Task: estimate the r²SCAN-D4//ωB97X-D3(BJ) result for the gas-phase ion-pair dissociation e⁻ + SnCl2(NH3) → SnCl(NH3)⁺ + Cl⁻ + e⁻ (remark: not checked against measurements).
Answer: thermodynamic threshold energy at 0 K 6.83 eV

Q: What does LAK on r²SCAN geometries give for an O atom (bonded to 1 In and 2 Ga; 2.77 Å from the defect) at an O vacancy holding one H (charge -1; as H on metal; the missing O was bonded to 1 In and 2 Ga; nearest metals Ga at 1.9 Å, In at 2.5 Å, Ga at 2.7 Å, In at 3.0 Å and In at 3.6 Å) in amorphous oxide with a metal composition of In:Ga:Zn = 1:2:1 (remark: such values missed their lab check; a learned potential made the glass; metals trap two of the electrons, and in HSE06 such forms are almost never as stable as charge +1; includes a lasting rearrangement of the glass)?
A: The ¹⁷O C_Q is 4.40 MHz.

Q: What does DD-RSH-CAM give for interstitial Co in zinc-blende InP (F-43m) (remark: a lower state may be missing; a further charge may be stable; this method missed its lab check)?
A: The highest stable defect charge state is 2 e and the lowest charge state that is stable is 0.00 e.

Q: What does optB88-vdW on rev-vdW-DF2 geometries give for an ordered monolayer of the carboxylic acid C5H10O2 (R-COOH → RCOO* + ½ H2, R = butyl) on clean Au(111) (5.49 molecules per nm², 2 per cell) (remark: this kind of calculation missed its lab check; such changes were mostly too negative; noisy by about 0.05 eV; without the herringbone reconstruction)?
A: The work function shift ΔΦ on coating is -0.97 eV.

Task: estimate the LDA result for a van der Waals stack of 4 MoSe2 layers ordered AbA, BcB, CaC, AbA from the bottom up (sites lettered from the bottom, anions in capitals, doped by two symmetric gates, carriers at 300 K, atoms held fixed, steps are vacuum above minus below, each extrapolated to the plane midway between the outermost atoms) (remark: the same calculation in r2SCAN+rVV10 missed its lab check).
Answer: potential step at a hole density of 3×10¹³ cm⁻² -88.1 mV, potential step at a hole density of 1×10¹³ cm⁻² -150.7 mV, potential step at a hole density of 0.3×10¹³ cm⁻² -188.9 mV, electrostatic potential jump in the absence of free carriers -208.0 mV, potential step at an electron density of 0.3×10¹³ cm⁻² -189.4 mV and potential step at an electron density of 1×10¹³ cm⁻² -151.2 mV

Task: estimate the optB88-vdW//rev-vdW-DF2 result for adsorbed CNH on the Si-terminated (011) surface of MnP-type RhSi (axis convention b < a < c) (remark: the same calculation in rev-vdW-DF2 missed its lab check).
Answer: ΔE_form with CH4, NH3 and H2 gases as the energy reference 2.16 eV

Q: What does rev-vdW-DF2 give for HfCl4 on clean NiAl(110) (coverage 1.08 per nm², intact)?
A: The shortest Hf_ads–Ni_surf bond distance is 2.41 Å.

Task: estimate the r²SCAN on r²SCAN+rVV10 geometries result for a Cl atom (in Cl2Hf; bonded to Hf) of reacted HfCl4 (split into Cl2Hf (on N and Si) and 2 × Cl (on Si)) on β-Si3N4 (10-10) surface without adsorbates (coverage 0.76 per nm²) (remark: other products may be lower).
Answer: ground-state partial charge on Cl from Bader analysis -0.61 e, final-state partial charge on Cl from Bader analysis, including the charge of the core hole 0.10 e and core-hole-induced increase in the adsorbate's Bader electron count (overestimates CT) 0.34

Task: estimate the r²SCAN+rVV10//rev-vdW-DF2 result for the reaction Rh(cyclo[CH2CHCHCHCHCH])(MeCp)* → Rh(MeCp)* + cyclo[CH2CHCHCHCHCH]* on Rh(111) (remark: this method puts whole depositions too far uphill; the slab's lower magnetic state isn't used).
Answer: energy change of the surface reaction, each species adsorbed on its own -0.38 eV

Task: estimate the rev-vdW-DF2 with HSE06 band edges result for a Na interstitial (Na_{i}) in bixbyite Dy2O3 (with the pure elements as reservoirs) (remark: a lower state may be missing; the guest's 4f shell is frozen; not checked against measurements).
Answer: formation energy (E_F = E_g/2) 0.66 eV and energetically most favorable charge state, Fermi level halfway between VBM and CBM 1 e

Task: estimate the HISS result for amorphous indium gallium oxide (In:Ga = 1:1) with self-trapped holes forming a peroxide defect of charge +2 (mean over sites at the top of the valence band, Fermi level at the conduction band minimum, against the perfect film) (remark: a learned potential made the glass; not checked against measurements, and a related check on crystals missed).
Answer: E_form, charge state +2 4.17 eV

Q: What does r²SCAN on r²SCAN+rVV10 geometries give for a freestanding (100)-oriented Hf0.5Zr0.5O2 thin film 3 cation layers thick, cut from the ferroelectric orthorhombic Pca2_1 phase (polar axis c, Hf and Zr in alternate planes, bare, faces named by its polarization as cut) (remark: not checked against measurements)?
A: The E_rel of the parent crystal (reference: bulk monoclinic P21/c) is 54.6 meV per cation.

Task: estimate the r²SCAN ΔSCF on r²SCAN+rVV10 geometries result for a Ti atom (in Cl3Ti; bonded to 3 Cl, and to 2 O of the surface) of the adsorbed product of the step O-H* + TiCl4 → O-TiCl3* + HCl on surface-hydroxylated anatase TiO2(001) (4.7 OH_t/nm²) (coverage 0.78 per nm²) (remark: its lab check passed, but had no case like this; the real surface's full reconstruction is left out; its calibration, in a metal, may not carry over; the product may have lower forms; less sure, as electrons probably drifted into a level that the hole pulls down; less sure for a transition metal in a compound).
Answer: BE(Ti 2p3/2) relative to E_vac of the surface prior to adsorption (single-line experimental calibration) 463.38 eV

Q: What does ωB97M-V/SMD//B3LYP-D4 give for Si–Cl bond scission in Si(OH)3-Cl by F⁻(aq) (3 further explicit waters, etchant at 1 mol/L, associative path) (remark: this method missed its lab check)?
A: The electronic energy of the entrance-channel complex relative to the separated-reactant asymptote is -66.7 kJ/mol, the TS1 electronic energy relative to the free reactants (Si-F bond forms) is -51.7 kJ/mol, the electronic energy change on forming the intermediate adduct from the isolated reactants is -86.8 kJ/mol, the electronic energy change from the isolated reactants to transition state 2 (Si-Cl bond dissociation) is -85.0 kJ/mol and the E_elec(PC) rel. to isolated reactants is -144.9 kJ/mol.

Q: What does DD-RSH-CAM give for Pt on Ga's site in β-Ga2O3 (C2/m) (on the 4i site with 6 O neighbours at a mean 2.00 Å) (remark: spin-orbit coupling matters here, and is left out; less sure for a partly filled d or f shell; a lower state may be missing; the host's gap may be too wide)?
A: The (+/0) donor level above the valence band is 4.37 eV, the donor ionization energy (+/0) is 1.37 eV, the acceptor ionization energy (0/-) is 5.06 eV and the (0/-) acceptor level below the conduction band is 0.69 eV.

Task: estimate the r²SCAN+rVV10//rev-vdW-DF2 result for MoBr4 adsorbed on I-precovered Mo(110) with 5.3 I atoms per nm² (1.12 nm² cell) (remark: the same calculation in rev-vdW-DF2 missed its lab check on clean surfaces; the layer rearranges into a higher form than its reference, and a lower one may exist).
Answer: chemisorption or physisorption energy (negative if bound) -3.27 eV